Crystal, Space group, Case, Method, Result
Li₆S₂Se, #139, -, GGA-PBEsol, lattice parameter a 4.089 Å; c-axis length 17.39 Å; mass density 2.110 g cm⁻³; ⟨dNN⟩ 2.493 Å; minimum nearest-neighbour distance 2.485 Å
Rh₃CuAl₂, #123, "Si substituting for Al (SiAl), substitution level 1/8", r²SCAN, "lattice parameter a 2.959 Å; c-axis length 8.880 Å; doped-site bond distance d_avg, averaged over the 14 nearest neighbours 2.712 Å; ΔV_atom/V_atom -0.514 %"
Mg2Cu3Ga, P63/mmc, -, r²SCAN, lattice parameter a 5.053 Å; c-axis length 7.871 Å
Rb₂NaHoF₆, #87, "Y substituting for Ho (YHo), substitution level 1/4", GGA-PBEsol, "lattice parameter a 6.213 Å; c-axis length 8.921 Å; doped-site bond distance d_avg, averaged over the 6 nearest neighbours 2.158 Å; ΔV_atom/V_atom -0.013 %"